How well do first-principles methods describe ErBe13 (Fm-3c)?

Density. Calculations give 3.62 g/cm³ with r²SCAN. Measurements give 3.543 g/cm³ (X-ray density).